r2SCAN predicts that YB2C2 (space group P4/mbm, #127) has a magnetic moment per atom of 0.0 μB per atom.